Simulation summary

| Crystal | Symmetry | Case | experiment | Method | Remark | Result |
|---|---|---|---|---|---|---|
| ZnCr2Te4 | Fd-3m | - | - | PET-OMat-S (machine-learned potential) | - | incompressibility 51 GPa |
| gamma-Nb4N3 | I4/mmm | +1% biaxial strain in the (001) plane | unstrained Nb4N3 (γ, I4/mmm): a = 4.386, c = 8.683 Å; unstrained NbN0.75 (alloy, tetragonal, I4/mmm): density = 8.32 g/cm³ (300 K, 42.9 at.% N) | DFT-PBEsol | - | a 4.403 Å; c-axis length 8.541 Å; theoretical density 8.295 g/cm3; mean NN distance 2.148 Å; shortest Nb–neighbor distance in the first coordination shell 2.135 Å; longest Nb bond length in the first coordination shell 2.202 Å |
| PrFe4Bi12 | Immm | - | - | DFT-PBE | - | V/N 26.6 Å³/atom |
| bct elemental tin | I4/mmm | uniaxially strained by -1.2% along [100] | - | DFT-r2SCAN | - | density of states within about 0.2 eV of the Fermi energy 0.524 states/eV per atom; mean Fermi velocity ⟨vF⟩ 15.59 10⁵ m/s; strain-induced change in total energy 0.170 meV per atom; σ (uniaxial, tension positive) -0.347 GPa |
| rutile titanium(IV) oxide | P4₂/mnm | +0.75% (001) biaxial strain | - | Buckingham (force field) | - | strain-induced change in total energy 1.580 meV per atom; average in-plane stress (σxx + σyy)/2 (tensile > 0) 3.306 GPa |
| Co₂NiPtGe₂Si₂ | Pmm2 | - | - | MACE-MPA-0 (machine-learned potential) | doubtful | V/N 13.1 Å³/atom |
| Ni₂AgIn | P6̄m2 | +3% (0001) biaxial strain | - | MACE-MPA-0 (machine-learned potential) | - | strain-induced change in total energy 11.90 meV per atom; average in-plane stress (σxx + σyy)/2 (tensile > 0) 3.607 GPa |
| cuprite red copper oxide | - | uniaxially strained by +1.5% along [111] | unstrained Cu2O (Pn-3m): band gap = 2.1 eV (298 K) | DFT-HSE06 | - | calculated band gap Eg 2.04 eV |
| Y2GaVO7 | Cm | - | - | SCAN | doubtful: it includes the strain energy of another functional's geometry | enthalpy of formation -3.15 eV/atom |
| ordered MgTe₀.₂₅Se₀.₇₅ | P4̄3m | - | - | PET-OMAD-S (machine-learned potential) | - | aggregate compressional wave velocity VP 4.061 km/s; vt (polycrystal) 1.779 km/s; Debye characteristic temperature from elastic data 197.3 K |
| VWS₂Se₂ | P6̄m2 | - | - | DFT (LDA) | - | density of states within about 0.2 eV of the Fermi energy 0.423 states/eV per atom; spin polarization ratio near the Fermi energy -3.76 %; maximum local spin moment 0.481 μB |
| WMoSeTe₃ | P3m1 | - | - | DFT (LDA) | - | calculated smallest direct gap 0.669 eV |
| TiV₃O₆ | R3m | - | - | DFT-PBE | - | density of states within about 0.2 eV of the Fermi energy 0.395 states/eV per atom; spin polarization ratio near the Fermi energy -31.48 %; maximum local spin moment 0.312 μB |
| HfCrN₂ | Imm2 | at the lattice parameters of HfMoN₂ | - | DFT-PBE | - | mean NN distance 2.169 Å; mean distance between the chromium site and the 6 closest atoms 2.221 Å |
| Cd₅ZnTe₆ | C2/m | - | - | DFT-r2SCAN | - | a 22.32 Å; unit-cell parameter b 4.278 Å; c-axis length 7.629 Å; theoretical density 6.751 g/cm3; mean NN distance 2.831 Å; conventional unit-cell parameter β 109.8 deg |
| moissanite-6H (carborundum) | - | initially P63mc, polymorph 2 | SiC (3C, F-43m): smallest direct gap = 6.0 eV (298 K) | DFT-HSE06 | - | calculated smallest direct gap 4.154 eV |